Simulation summary

Task: estimate the DFT (PBEsol) result for randomly placed interstitial C atoms in NiSi (Pnma) (3.1 per 100 lattice sites, begun on the site that a DFT search chose) (remark: the interstitials may not be on their most stable site).
Answer: d_min(C–C) 3.00 Å, minimum C–Ni nearest-neighbor distance 1.90 Å, minimum C–Si nearest-neighbor distance 1.81 Å, d_min(Ni–Ni) 2.54 Å, minimum Ni–Si nearest-neighbor distance 2.16 Å and d_min(Si–Si) 2.50 Å

Task: estimate the r2SCAN+rVV10 result for pyridine adsorbed on bare anatase TiO2(101) (coverage 0.86 per nm², intact).
Answer: adsorption energy, defined as E(adsorbate/surface) − E(surface) − E(free adsorbate) -1.35 eV

Task: estimate the DFT (r2SCAN) result for a Zn atom (bonded to 4 O; to 3 O without the defect; 2.83 Å from the defect) at an O vacancy (charge +2; the missing O was bonded to 1 In, 1 Ga and 1 Zn; nearest metals Ga at 2.1 Å, In at 2.4 Å, Zn at 2.4 Å, Zn at 2.8 Å and In at 3.2 Å) in a-InGaZnO4 (low density, 5.24 g/cc) (remark: not checked against measurements; a learned potential made the glass; without the cell's charged background, about 0.2 eV higher per unit of positive charge; with the core hole its sign may differ).
Answer: initial-state Zn 1s binding energy relative to the average for zinc in the defect-free film 0.46 eV and defect-induced initial-state shift in the Zn 1s binding energy of the same atom -0.12 eV

Task: estimate the r2SCAN molecular dynamics result for the N PKA in AlN (P63mc) (wurtzite structure, bonded to 4 Al, 192-atom cell at 0 K, kicked along [0.19 0.81 -1 0.17], 14° from pointing at a bonded neighbour, on a line that passes 0.4 Å from the Al atom 1.8 Å ahead).
Answer: max. KE of any other atom (E_PKA = 35.7 eV) 19.4 eV, max. KE of any other atom (E_PKA = 42.8 eV) 23.6 eV, max. KE of any other atom (E_PKA = 51.4 eV) 28.4 eV, max. KE of any other atom (E_PKA = 56.3 eV) 31.2 eV and max. KE of any other atom (E_PKA = 61.6 eV) 34.0 eV

Task: estimate the DFT (r2SCAN) result for a self-trapped hole center in the peroxide configuration (q = +2) in amorphous In-Ga-Zn oxide (1:1:2 cation ratio) (on atoms within a few Å of an O site at the top of the valence band, originally bonded to Ga at 1.84 Å, Zn at 1.91 Å, Zn at 1.97 Å) (remark: a learned potential made the glass; not checked against measurements, and a related check on crystals missed; one site in one model; the holes would rather be in the valence band).
Answer: transition level ε(2+/0) measured down from the CBM 1.56 eV and transition level ε(2+/0) measured from the VBM -0.27 eV

Q: What does scalar-relativistic PBE0 give for an isolated neutral K–W atom pair (lowest electronic state found, relative to the separate atoms) (remark: not checked against measurements; lacks spin-orbit coupling, which matters here)?
A: The potential energy of interaction with the atoms 2.8 Å apart is -0.731 eV.

Task: estimate the harmonic transition-state theory on r2SCAN+rVV10//rev-vdW-DF2 result for CH4* → CH3* + H* on Rh(211) (remark: the same calculation in rev-vdW-DF2 missed its lab check on barriers; the slab's lower magnetic state isn't used).
Answer: log10(k_f/s⁻¹) at 200 °C 8.2, log10(k_f/s⁻¹) at 300 °C 8.9, log10(k_f/s⁻¹) at 400 °C 9.4, log10 of the reverse rate coefficient in s⁻¹ per surface site at 300 °C, for unit coverages of the reacting species 6.1 and common logarithm of the reaction probability per molecule striking the surface from the gas at 300 °C -1.5

Task: estimate the DFT (r2SCAN) result for PdBi2O4 (I4cm) (r2SCAN structure) (remark: it has a gap, or nearly one, in some functional, so may be no metal).
Answer: ρ₀λ product along a (constant mean free path approximation) 76.6 ×10⁻¹⁶ Ω m², product of bulk resistivity and electron mean free path for current along c, with constant mean free path 60.7 ×10⁻¹⁶ Ω m² and ρλ product (constant mean free path, from the direction-averaged conductivity) 70.5 ×10⁻¹⁶ Ω m²